We ran MS-B86bl on Ca$_{2}$SiSe$_{5}$ [Cm] and found that its E$_{f}$ is -1.05 eV atom⁻¹.